DFT results

| Formula | Space group | Case | Theory | Remark | Result |
|---|---|---|---|---|---|
| Ta2VO6 | P42/mnm | - | HISS | not the ground state | theoretical energy separation between the highest filled and lowest empty states 2.391 eV; max. atomic spin moment ms 2.404 μB |
| TiNi₂ | P6₃/mmc | (10-10) surface plane, 4.1 Å thick layer | r2SCAN | - | work function φ 4.06 eV |
| Ge10Si5C | Pm | In substituting for Ge (site 3 of 10), 1 in 20 | LDA | doubtful: it includes the strain energy of another functional's geometry | ΔE_sub 0.74 eV |
| TiAl₃ | - | (111)-oriented slab, approximately 11 Å thick, with Co on the outermost Al sites | PBEsol | - | average nearest-neighbor distance 2.499 Å; thickness d from the bottommost to the topmost atom 8.960 Å; substituent–host nearest-neighbor distance in the film 2.345 Å |
| ErPdSb | F-43m | Ir substituting for Pd, 1 in 8 | PBEsol | doubtful | average DOS within approximately ±0.4 eV of the Fermi level 1.905 states/eV per atom |
| WMo3Fe8 | P3m1 | neutral Fe vacancy (site 1 of 4), 36-atom cell, from the pure elements | PET-OMat-S (machine-learned potential) | - | formation energy 1.99 eV |
| triclinic BaBiBS₄ | No. 2 | Zn incorporated on the B sublattice, on 1 of 6 sublattice sites | PBEsol | - | ΔE_sub 1.53 eV |
| LiPdH | P4/mmm | (110) surface plane, 15.6 Å thick layer | r2SCAN+SOC | - | work function φ 3.38 eV |
| SrZrSe3 | Pnma | (010) surface, 7.9 Å film | HSE06 | - | γ_surf 0.51 J/m2 |
| Sc₂Mn₃Al | R-3m | Mg_Sc defect, 1-in-8 replacement | MACE-MPA-0 (machine-learned potential) | - | ΔE_sub 0.65 eV |
| LuCoH₃ | Cmcm | (100) surface plane, 3.5 Å thick layer | r2SCAN | - | height difference between the highest and lowest nuclei in the film 2.522 Å; shortest interatomic contact 1.579 Å |
| CuAu-type NbIr | - | (101) surface plane, 9.1 Å thick layer | HISS | doubtful: the cells may differ in a second way, such as a distortion that only some of them made, so their differences needn't come from the stated change | work function φ 4.66 eV |
| SrMg6Al2 | P4/mmm | K substituting for Sr, 1 in 4 | MACE-MPA-0 (machine-learned potential) | - | ΔE_sub 1.43 eV |
| Ta4MoCr | P4/mmm | (110) surface, 6.7 Å film | r2SCAN+rVV10 | - | γ_surf 3.13 J/m2 |
| InGa4Sb5 | Imm2 | (100) surface, 6.6 Å film | HLE16 | - | EA 4.88 eV |
| Ag2HgSnS3Te | Cm | (010) surface, 12.3 Å film | PBEsol | - | EA 5.08 eV |